{"formula": "H absorbed interstitially below the TiN(100) surface", "case": "most favorable subsurface site in the top 2.15 Å for the most weakly adsorbed atom at a coverage of 9.8 H atoms per nm² (7 per supercell), the rest left on the surface", "xc": "BEEF-vdW on rescaled rev-vdW-DF2 geometries", "remark": "the same calculation in rev-vdW-DF2 missed its lab check on pure metals; metastable, as a structure with two adatoms bonded lies lower; reference state: metastable, as a structure with two adatoms bonded lies lower", "ΔE relative to on-surface H [eV]": 0.80}